Computed values

Formula; Space group; Theory; Shear modulus (Hill average) [GPa]; Young's modulus (Hill average) [GPa]; Highest zone-centre vibration of the computed cell [cm⁻¹]; Poisson's ratio (Hill average); Longitudinal speed of sound in a polycrystal [km/s]; Transverse speed of sound in a polycrystal [km/s]
Ag₃Ni₅; Fmmm, #69; EAM (force field); 30.05; 83.28; 242.4; 0.386; 4.170; 1.799